DFT results

formula, symmetry, system, theory, calculated gap between filled and empty levels [eV]
tetragonal ordered CdSe0.75Te0.25, P-4m2, "Bi at the Se position (site 2 of 2), 1/12 substitution", r2SCANh, 0.000